First-principles data

OH⁻ + Ba(OH) fragmentation channel in DEA to gaseous Ba(OH)2; B2GP-PLYP-D3(BJ)//ωB97X-D3(BJ) (remark: not checked against measurements); 0 K thermochemical limit for the reaction: 2.70 eV
ZrN in Fm-3m, V_Zr–H complex, H neighboring 1 N, incl. Zr vacancy formation, μ_H from H2(g), μ_Zr from pure Zr; PBEsol on rescaled r²SCAN geometries (remark: not checked against measurements); solution energy without ZPE correction: 3.76 eV; dissolution energy with r2SCAN zero-point correction: 3.91 eV
α-cristobalite SiO2(101) surface with 4.9 single silanol groups/nm², reaction O-H* + SiH3(NMe2) → O-SiH3* + HNMe2 (first ligand exchange), simulation box cross-sectional area: 1.63 nm2; transition-state theory on r²SCAN+rVV10 (remark: this method missed its lab check on barriers); log10(k_f/s⁻¹) at 300 °C starting from the adsorbed pre-reaction complex: 8.0; log10(k_f/s⁻¹) at 400 °C starting from the adsorbed pre-reaction complex: 8.5
elementary step HCOOH* → COOH* + H* on CH2CHCH2-covered Rh(111) with 3.0 preadsorbed CH2CHCH2 per nm², slab area 1.01 × 10⁻¹⁴ cm² per cell; optB88-vdW//rev-vdW-DF2 (remark: the same calculation in rev-vdW-DF2 missed its lab check on clean surfaces' barriers; any barrier to entering the layer is left out); TS energy vs. gas-phase reactant: -0.28 eV
ZrO2 (polar orthorhombic, No. 29) doped with La and Ta on 6.25% and 6.25% of the cation sites respectively, σ = 0, Zr28La2Ta2O64 SQS (one configuration), monodomain, direction 1 = longest axis, direction 3 = +P defined from the fluorite structure; r²SCAN+rVV10; clamped-ion piezoelectric coefficient e33: 0.65 C/m²; internal-strain contribution to the piezoelectric constant e33: -2.57 C/m²; C33 at fixed internal atomic coordinates: 417 GPa
hcp Hf (10-14)[1-210] symmetric tilt boundary; LAK + Landauer transport (remark: the same calculation in r2SCAN missed its lab check); specific resistance: 2.60 fΩ m²; average electron reflection coefficient: 58.7 %; ballistic Landauer conductance per unit area: 0.2263 ×10¹⁵ S/m²
bare wz-ZnO(10-10), reaction ZnCl2(PMe3)* + 2 H* (on O) → Zn vacancy holding 2 H + ZnCl2(PMe3)(g) at a top Zn atom (originally bonded to 3 O), periodic surface cell, 1.34 nm² in area; RPBE//r²SCAN+rVV10 (remark: not checked against measurements; a state may be metastable); energy to desorb the etch product: 1.44 eV
4H-SiC, 4H polytype, carbon h site; PBEsol; d_C–Si (3 nearest Si): 1.88 Å; radial force constant k_r between C and each of its 3 nearest Si neighbours: 10.4 eV/Å²; C–Si distance (4th nearest Si atom): 1.90 Å; bond-stretching force constant k between C and its 4th closest Si atom: 9.7 eV/Å²
α-Al2O3 in R-3c, F on O's site next to interstitial H, charge +1, spin 1/2, about C1 symmetry, nucleus: O with 4 Al at 1.86 to 2.00 Å and 1 H at 2.00 Å, 2.0 Å from the atom with the most spin; HSE06 (remark: this charge is never the stable one); ¹⁷O isotropic hyperfine coupling constant: -48.3 MHz; ¹⁷O anisotropic HFCC A_aniso (A∥ = A_iso + 2A_aniso): -12.2 MHz; ¹⁷O nuclear quadrupole coupling e²Qq/h: 2.24 MHz; EFG asymmetry parameter η: 0.49; ∫(ρ↑ − ρ↓) dV over the atom's Voronoi cell: 0.067 electrons; local s-channel spin population (PAW-sphere projection): 0.006 electrons
CoSi2, (335) face, CaF2 type, unreconstructed, vicinal of (111), intact Si-Co-Si terrace layer, 2nd lowest-energy edge (PBEsol, midpoint μ), min. CN = 5 at Si, stoichiometric; r²SCAN+rVV10 on rescaled PBEsol geometries (remark: not checked against measurements); electron work function: 5.01 eV
isolated neutral S–Ba atom pair, lowest-lying state found, unrestricted orbitals; scalar-relativistic Hartree-Fock (remark: unlike r2SCAN's); number of unpaired electrons (n_α − n_β) at r = 0.45 Å: 2
gas-phase reaction RuBr4 → RuBr3 + Br; PBE0-D3(BJ); Ru-Br internuclear distance to the outgoing ligand in the undissociated reactant: 2.306 Å; total Wiberg-Mayer bond index to the leaving ligand: 0.95; relaxed force constant (1/compliance constant) of the scissile bond: 248 N/m; QTAIM charge of the leaving ligand in the reactant: -0.24 e; vertical electronic dissociation energy (unrelaxed fragments): 270 kJ mol⁻¹
polar Pca2₁ phase of ZrO2 with 6.25 cat.% Sr and compensating vacancies on 3.12% of O sites, zero stress, single Zr30Sr2O62 SQS, homogeneous polarization switching via Pbcm, O ions crossing the cation planes; LDA (remark: the same calculation in r2SCAN+rVV10 missed its lab check; real films switch at far lower fields); homogeneous-switching coercive field from the path's steepest slope, forward: 15.9 MV/cm; theoretical intrinsic coercivity from the steepest slope of the polarization-reversal path, backward: 15.9 MV/cm
gas-phase ion-pair formation e⁻ + ZrCpCl2 → ZrCpCl⁺ + Cl⁻ + e⁻; ωB97M-V//ωB97X-D3(BJ) (remark: not checked against measurements); 0 K thermochemical limit for the reaction: 7.80 eV
a 6-atom Ru cluster on monolayer MoSe2, lowest form found, unreacted with the surface; r²SCAN+rVV10 (remark: this method missed its lab check; rests on an intact structure that is metastable against reacting with the surface; the program warned about an electronic state; its magnetic state differs between methods); fragmentation energy into adsorbed clusters of 4 and 2 atoms: 3.66 eV
amorphous In-Ga-Zn oxide (In:Ga:Zn = 5:1:6), O atom (neighbours Ga at 1.91 Å (which has 3 O), Zn at 1.96 Å (4 O), Zn at 2.02 Å (4 O), Zn at 2.05 Å (4 O); 2.48 Å from the defect) at an O vacancy (charge 0; the missing O was bonded to 1 In, 1 Ga and 2 Zn; nearest metals Ga at 1.5 Å, In at 2.0 Å, Zn at 2.1 Å, Zn at 2.8 Å and Zn at 2.9 Å); LAK with a full core hole on r²SCAN geometries (remark: such values missed their lab check; a learned potential made the glass); shift in the O K-edge absorption threshold with respect to the same atom without the defect: 0.19 eV; shift of the intensity-weighted mean energy of the O K-edge absorption vs. the same atom with the defect absent: 0.27 eV
Si2H6 adsorbed on bare Ta(110), coverage 0.81 per nm², reacted: split into Si2H2 (on Ta) and 4 × H (on Ta), 4 Si-H bonds opened; vdW-DF2 (remark: the same calculation in r2SCAN+rVV10 missed its lab check); energy of reactive adsorption from the gas phase, negative for exothermic adsorption: -4.43 eV
gaseous FeCl2(CO)2, name: dicarbonyldichloroiron; B2GP-PLYP-D3(BJ)//ωB97X-D3(BJ); quintet-to-triplet electronic energy change: 0.63 eV
Si substituting for Zr in an orthorhombic Hf0.5Zr0.5O2 capacitor with TiN(111) electrodes and 5.6 additional O atoms per nm², in orthorhombic Hf0.5Zr0.5O2, 3.2 Å from the outermost electrode plane at interface 2, site coordinated by 6 O, areal density 6.3×10¹³ cm⁻²; LAK (remark: one site in one model; the oxide holds a little charge at the Fermi level; only its sign was checked against measurements); change in electron barrier height, ΔΦ_B,n (positive = higher EWF): -0.01 eV
clean AlN(10-10), In atom (bonded to 3 C, and to 2 N and Al of the surface) of intact adsorbed InMe3, adsorbed at a surface density of 1.08 × 10¹⁴ per cm²; r²SCAN ΔSCF on r²SCAN+rVV10 geometries (remark: its lab check passed, but had no case like this; partly dissociated, with a bond stretched by over 18%; its calibration, in a metal, may not carry over; at best metastable, as a reacted form is lower); In 3d5/2 core-level binding energy (CLBE, from the surface's pre-adsorption vacuum level, aligned to one measured peak): 450.02 eV
gas-phase reaction [SnBr4]2 → 2 SnBr4; ωB97M-V//PBE0-D3(BJ) (remark: the dimer is a loose pair); dissociation enthalpy (T = 298 K): 15.9 kJ mol⁻¹; Δ_rG (298 K, 1 bar): -27 kJ mol⁻¹; Δ_rG (500 K, 1 bar): -61 kJ mol⁻¹; Δ_rG (700 K, 1 bar): -96 kJ mol⁻¹
6R-CaSi2, cell and coordinates from the r²SCAN meta-GGA; HSE06; average Fermi velocity: 7.03 ×10⁵ m/s
Mo(110) with an adatom, reaction Mo(hfac)3* → Mo(hfac)3(g) at the added Mo atom (originally bonded to 4 Mo), 1.75 nm² cell; rev-vdW-DF2//r²SCAN+rVV10 (remark: not checked against measurements; a state may be metastable; crowded by its periodic images; its electronic state is in doubt); energy to desorb the etch product: 8.21 eV
h-BN in P63/mmc, phosphorus interstitial; r²SCAN+rVV10 with HSE06 band edges (remark: a lower state may be missing; an unsure finite-size correction; the host's gap may be too narrow); (+2/+3) defect level above the top of the valence band: 0.30 eV; (+2/+3) defect level below the bottom of the conduction band: 5.21 eV; (+1/+2) defect level above the top of the valence band: 0.60 eV; (+1/+2) defect level below the bottom of the conduction band: 4.91 eV
gaseous Rh(CO)(CNMe), name: carbonyl(methyl isocyanide)rhodium; ωB97X-D3(BJ); Rh partial atomic charge (Hirshfeld): 0.00 e; q_Hirshfeld(CO): -0.11 e; Hirshfeld charge on the methyl isocyanide ligand: 0.12 e; Hirshfeld spin population ρ_spin(Rh): 1.02; Hirshfeld spin population on the carbonyl ligand: -0.02; Hirshfeld spin population on the methyl isocyanide ligand: 0.00
H-covered Si0.5Ge0.5(001)-2×1, coherently strained to Si (−2.0% in-plane strain), reaction BH3(g) + H* → BH2* + H2(g) (exchange with a surface group; the two bonds swap partners) at a surface Si atom, slab model with a 2.36 nm² lateral cell; ωB97M-V//r²SCAN+rVV10 (remark: not checked against measurements; one random arrangement of the alloy; other bonds change too); ΔE_rxn from the separated reactants to the separated products: 0.08 eV; energy of reaction from isolated reactants to adsorbed products, before any product desorbs: -0.01 eV; E_des of the gaseous product: 0.09 eV
(10-14) CoCl2 with one additional CoCl2 unit, reaction Co* + 2 Cl* + TMEDA(g) → CoCl2(TMEDA)(g) (TMEDA = tetramethylethylenediamine) at the added Co atom (originally bonded to 4 Cl), periodic surface cell, 1.49 nm² in area; HSE06-D3(BJ)//r²SCAN+rVV10 (remark: not checked against measurements); overall reaction energy per atom removed: -0.87 eV
[MoF4(H2O)2]- in aqueous media, octahedral, spin multiplicity 4; B3LYP-D4/C-PCM with no outer waters; highest vibrational wavenumber in the harmonic approximation: 3810 1/cm
RuAl in Pm-3m, fluorine interstitial, lowest-energy site, F coordinated by 2 Al and 2 Ru, relative to gas-phase F2; r²SCAN+rVV10 on rescaled r²SCAN geometries (remark: not checked against measurements); solution energy without ZPE correction: 0.86 eV; dissolution energy with r2SCAN zero-point correction: 0.89 eV
gaseous SnMe3(NH2)⁻, doublet, anion of: amidotrimethyltin; ωB97X-D3(BJ) (remark: the ion is at best metastable); Sn partial atomic charge (Hirshfeld): 0.20 e; least positive Hirshfeld group charge among the methyl ligands: -0.31 e; maximum Hirshfeld charge on a single methyl ligand: -0.26 e; amido ligand charge (Hirshfeld): -0.37 e; Hirshfeld spin population ρ_spin(Sn): 0.49; lowest Hirshfeld ligand spin population ρ_s(CH3): 0.01
gas-phase electron-impact dissociative ionization MoOBr3 + e⁻ → Br⁺ + MoOBr2 + 2e⁻; ωB97M-V//ωB97X-D3(BJ) (remark: not checked against measurements); 0 K thermochemical limit for the reaction: 14.25 eV
gas-phase dissociation AlMe(tBu) → AlMe + tBu; r²SCAN-D4//ωB97X-D3(BJ) (remark: not checked against measurements); bond dissociation energy at 0 K: 1.37 eV